Calculations on LaO(O3) (Pmn21) with r²SCAN+rVV10 yield a volume of 14.0 Å³ per atom.
With r2SCAN meta-GGA, we obtain for Hf4C3N (Pm-3m) a density of 12.94 g/cm³, an energy above competing phases of 2 meV/atom, a cohesive energy of 8.03 eV/atom and a states at Fermi level of 0.16 per eV per atom.
With a fit to the RPA's screening (on r²SCAN's bands), we obtain for TlScTe2 (R-3m) an inverse range of the screening of 1.18 Å⁻¹.
With Boltzmann equation in PET-OMat, on a structure that the potential relaxed and DFT didn't, we obtain for BaVB2O6 (R-3) (temperature: 300) a mean lattice thermal conductivity at 300 K by the Boltzmann equation in a learned potential of 2.36 W/(m K), a lattice thermal conductivity in its best direction at 300 K by the Boltzmann equation in a learned potential of 2.81 W/(m K), a lattice thermal conductivity in its worst direction at 300 K by the Boltzmann equation in a learned potential of 1.45 W/(m K), a ratio of the best direction's lattice thermal conductivity to the worst's at 300 K by the Boltzmann equation in a learned potential of 1.93, a mean lattice thermal conductivity with one isotope of each element at 300 K by the Boltzmann equation in a learned potential of 2.38 W/(m K) and a mean width of the phonons, as a share of their frequency, at 300 K by the Boltzmann equation in a learned potential of 4.64 %.